{"formula": "Zn4YMg", "sg": "Immm, No. 71", "xc": "GGA-PBEsol", "calculated band gap [eV]": 0.00}
{"formula": "Ga7NP6", "sg": "R3m, No. 160", "xc": "HSE06 hybrid DFT", "mean electron effective mass [electron masses]": 0.15}
{"formula": "Zn3BeTe4", "sg": "I-42m, No. 121", "case": "+2% biaxial strain in the (001) plane", "xc": "HSE06 hybrid DFT", "calculated band gap [eV]": 2.54}
{"formula": "Cd5Se3Te2", "sg": "R3m, No. 160", "case": "+1.5% uniaxial strain along [0001]", "xc": "MACE-MPA-0 (machine-learned potential)", "lowest optical phonon at the zone centre (negative if imaginary) [cm⁻¹]": 22.08}
{"formula": "CuIrWV", "sg": "Pmmm, No. 47", "xc": "r2SCAN meta-GGA", "electron-phonon coupling constant λ": 0.441, "electrons' mean free path at 300 K [nm]": 7.075}
{"formula": "Pt3Ru2", "sg": "R-3m, No. 166", "case": "+2.4% biaxial strain in the (0001) plane", "xc": "HSE06 hybrid DFT", "density of states within about 0.2 eV of the Fermi level [states/eV per atom]": 0.875, "energy relative to the unstrained cell [meV/atom]": 28.72, "mean in-plane stress, positive in tension [GPa]": 12.79}
{"formula": "VMgO3", "sg": "Cmcm, No. 63", "case": "-1% uniaxial strain along [001]", "xc": "GGA-PBEsol", "largest spin moment on one atom [μB]": 0.753, "energy relative to the unstrained cell [meV/atom]": 0.836, "uniaxial stress, positive in tension [GPa]": -1.926}
{"formula": "Sn3InO", "sg": "Pm-3m", "xc": "HSE06 hybrid DFT", "formation energy [eV per atom]": -0.12}
{"formula": "CrB-type scandium monosilicide", "case": "at 5 GPa", "xc": "r²SCAN-L", "volume [Å³ per atom]": 17.2}
{"formula": "Zr6Mn2FeRh3", "sg": "Cmmm", "xc": "GGA-PBEsol", "remark": "doubtful: it relaxed to a cell whose proportions differ from the given one's by over 8%", "volume [Å³ per atom]": 16.3}
{"formula": "VGeAs", "sg": "I4mm, No. 107", "xc": "GGA-PBEsol", "formation energy [eV per atom]": -0.27}
{"formula": "zinc pyroarsenate (Zn2As2O7)", "sg": "C2/m, No. 12", "case": "at 15 GPa", "xc": "GGA-PBEsol", "lowest optical phonon at the zone centre (negative if imaginary) [cm⁻¹]": -136.1}
{"formula": "SnGe4C", "sg": "I-4m2, No. 119", "xc": "WC", "formation energy [eV per atom]": 0.49}
{"formula": "Bi2NbTaO10", "sg": "Amm2, No. 38", "xc": "HSE06 hybrid DFT", "elastic Debye temperature [K]": 241.2}
{"formula": "Na2GeSeTe", "sg": "P21/m, No. 11", "xc": "GGA-PBEsol", "lowest optical phonon at the zone centre (negative if imaginary) [cm⁻¹]": 40.23}
{"formula": "CrPt4", "sg": "I4/m", "xc": "HSE06 hybrid DFT", "remark": "not the ground state", "calculated band gap [eV]": 0.00}
{"formula": "Ba2Co3S5", "sg": "Cmmm", "xc": "r2SCAN meta-GGA", "remark": "not the ground state", "formation energy [eV per atom]": -1.02}
{"formula": "Nb2CrMn", "sg": "Fm-3m", "xc": "SCAN+rVV10", "formation energy [eV per atom]": 0.05}
{"formula": "wurtzite indium(III) arsenide", "sg": "P63mc, No. 186", "case": "-4.5% biaxial strain in the (0001) plane, other dimensions held", "xc": "GGA-PBEsol", "energy relative to the unstrained cell [meV/atom]": 53.60, "mean in-plane stress, positive in tension [GPa]": -7.417}
{"formula": "ZnHgCa2S4", "sg": "R3m, No. 160", "xc": "r2SCAN meta-GGA", "formation energy [eV per atom]": -1.31}
{"formula": "3C-carborundum", "case": "+1.5% biaxial strain in the (110) plane, other dimensions held", "xc": "PET-MAD-S 1.6 (machine-learned potential)", "energy relative to the unstrained cell [meV/atom]": 7.922, "mean in-plane stress, positive in tension [GPa]": 7.813}
{"formula": "CaAl2Se4", "sg": "I422", "xc": "DFT-LDA", "remark": "without LO-TO splitting", "highest zone-center phonon frequency [cm⁻¹]": 420}
{"formula": "Pb2ZnSnSe4", "sg": "P2/m", "xc": "optPBE-vdW", "formation energy [eV per atom]": -0.48}
{"formula": "Au8SeF6", "sg": "R-3, No. 148", "xc": "r2SCAN meta-GGA", "calculated band gap [eV]": 0.00}
{"formula": "TlCdRhI6", "sg": "P312", "xc": "PET-MAD-S 1.6 (machine-learned potential)", "volume [Å³ per atom]": 39.8}
{"formula": "Ga2Al2As3Bi", "sg": "Fmm2", "xc": "GFN1-xTB (tight binding)", "remark": "without LO-TO splitting", "highest zone-center phonon frequency [cm⁻¹]": 309}
{"formula": "Mn5SbTe2", "sg": "I4/mmm, No. 139", "xc": "r²SCAN+rVV10", "remark": "doubtful: it relaxed to a cell whose proportions differ from the given one's by over 8%", "elastic constant C13 [GPa]": 12.46, "elastic constant C33 [GPa]": 37.78, "elastic constant C44 [GPa]": 18.47, "largest spin moment on one atom [μB]": 4.001, "Poisson's ratio (Hill average)": 0.123}
{"formula": "CdGePAs", "sg": "I212121", "xc": "PET-OMAD-S (machine-learned potential)", "shear modulus (Hill average) [GPa]": 30.10, "Young's modulus (Hill average) [GPa]": 78.26, "Poisson's ratio (Hill average)": 0.300, "longitudinal speed of sound in a polycrystal [km/s]": 4.526, "transverse speed of sound in a polycrystal [km/s]": 2.419, "elastic Debye temperature [K]": 280.9}
{"formula": "CdPbBr2I2", "sg": "C2/m, No. 12", "xc": "r²SCAN+rVV10", "calculated band gap [eV]": 2.87}
{"formula": "Al4CdP4Te", "sg": "R3m, No. 160", "xc": "PET-OMAD-S (machine-learned potential)", "remark": "without LO-TO splitting", "highest zone-center phonon frequency [cm⁻¹]": 439}
{"formula": "CsSrH2F", "sg": "P4/mmm", "case": "+1% biaxial strain in the (001) plane", "xc": "r2SCAN meta-GGA", "energy relative to the unstrained cell [meV/atom]": 0.702, "mean in-plane stress, positive in tension [GPa]": 0.490}
{"formula": "RbAuC2", "sg": "P4/mmm", "xc": "GGA-PBEsol", "highest zone-centre vibration of the computed cell [cm⁻¹]": 1986}